First-principles data

| formula | case | method | remark | result |
|---|---|---|---|---|
| short-circuited Ru(0001)/wurtzite AlN(0001)/Ru(0001) capacitor | 8 cation planes thick, hcp Ru strained to fit the film, abrupt single-domain model, with 1 N added for each outermost cation at its top interface, at the top electrode | RPBE on r2SCAN+rVV10 geometries | the same calculation in r2SCAN+rVV10 missed its lab check; includes any change in the interface's bonding | change in the electron barrier on polarization switching (pointing away from the electrode minus toward it) 0.06 eV |
| shorted HfO₂ FeCAP (Pca21 phase, (001) orientation) with IrAl(110) on both sides | monodomain ferroelectric 8 cation layers thick, CsCl-phase IrAl strained to be commensurate with it, sharp interfaces, zero of polarization at cubic fluorite | LDA on r2SCAN+rVV10 geometries | the same calculation in r2SCAN+rVV10 missed its lab check; sensitive to the k-mesh; includes any change in the interface's bonding | change in the electron barrier on polarization switching (pointing away from the electrode minus toward it) -0.27 eV |
| short-circuited Pt/o-Hf₀.₅Zr₀.₅O₂/Pt heterostructure (polar Pca2_1 phase, all layers (111)-oriented) | 6 cation planes thick, ordered alloy, fcc Pt strained to fit the film, abrupt single-domain model, polarization counted from cubic fluorite, with Si in place of all the outermost cations at its top interface, at the top electrode | r2SCAN+rVV10 | this method missed its lab check; an electrode reconstructed; rough, as the potential in the film isn't linear; includes any change in the interface's bonding | change in the electron barrier on polarization switching (pointing away from the electrode minus toward it) 1.71 eV; effective screening length 0.383 Å |
| short-circuited Pt(111)/wurtzite Al₀.₆₇Sc₀.₃₃N(0001)/Pt(111) capacitor | 8 cation planes thick, ordered alloy with zigzag chains of the rarer cation, fcc Pt strained to fit the film, abrupt single-domain model, with Ga in place of all the outermost cations at its top interface, at the bottom electrode | LDA on r2SCAN+rVV10 geometries | the same calculation in r2SCAN+rVV10 missed its lab check; includes any change in the interface's bonding | change in the electron barrier on polarization switching (pointing away from the electrode minus toward it) -0.38 eV |
| a shorted capacitor of tetragonal (P4mm) PbZr0.5Ti0.5O3 (001) between TiN(001) electrodes | 16 cation planes thick, ending in (Zr,Ti)O2 below and PbO above, ordered alloy, rock-salt TiN strained to fit the film, abrupt single-domain model, at the bottom electrode | LDA on r2SCAN+rVV10 geometries | the same calculation in r2SCAN+rVV10 missed its lab check; the electrode is strained by up to 5.5%; sensitive to spin; a band edge may be pinned at the Fermi level; carriers spilled into the film in r2SCAN+rVV10, so barriers and fields reflect a pinned band edge, not the interface; electrons in the film probably pin an interface's barrier; includes any change in the interface's bonding | change in the electron barrier on polarization switching (pointing away from the electrode minus toward it) 0.51 eV |